* Zn<sub>2</sub>InGaO<sub>5</sub> [P6<sub>3</sub>/mmc], +1.5% biaxial strain in the (0001) plane: SevenNet-l3i5 (machine-learned potential) strain energy E<sub>s</sub> 3.883 meV atom⁻¹, mean biaxial stress (tension positive) 3.289 GPa
* MgZnO<sub>2</sub> [P3m1], -3% uniaxial strain along [0001], other dimensions held: SevenNet-l3i5 (machine-learned potential) strain energy E<sub>s</sub> 5.542 meV atom⁻¹, uniaxial stress σ (positive in tension) -4.720 GPa
* HfV<sub>4</sub>C<sub>3</sub> [P6<sub>3</sub>/mmc], -2% uniaxial strain along [0001]: GFN1-xTB (tight binding) (remark: doubtful: it relaxed to a cell whose proportions differ from the given one's by over 8%) strain energy E<sub>s</sub> 2.374 meV atom⁻¹, uniaxial stress σ (positive in tension) -3.930 GPa
* ZrSi<sub>4</sub>GeN<sub>8</sub> [I-4], +1.6% biaxial strain in the (001) plane: PBE strain energy E<sub>s</sub> 4.073 meV atom⁻¹, mean biaxial stress (tension positive) 3.757 GPa
* Mg<sub>5</sub>Zn<sub>2</sub>O<sub>7</sub> [I4/mmm], +2.4% uniaxial strain along [001], other dimensions held: SevenNet-l3i5 (machine-learned potential) strain energy E<sub>s</sub> 4.045 meV atom⁻¹, uniaxial stress σ (positive in tension) 5.302 GPa
* In<sub>4</sub>As<sub>3</sub>P [P-43m], +2.4% biaxial strain in the (001) plane, other dimensions held: PBE strain energy E<sub>s</sub> 10.84 meV atom⁻¹, mean biaxial stress (tension positive) 2.411 GPa
* In<sub>2</sub>GaAlO<sub>6</sub> [Cm], -3% biaxial strain in the (001) plane: PBEsol strain energy E<sub>s</sub> 15.16 meV atom⁻¹, mean biaxial stress (tension positive) -6.641 GPa
* Sb<sub>2</sub>Te<sub>3</sub> [R-3m], +3% biaxial strain in the (0001) plane: r2SCAN+rVV10 strain energy E<sub>s</sub> 12.69 meV atom⁻¹, mean biaxial stress (tension positive) 1.993 GPa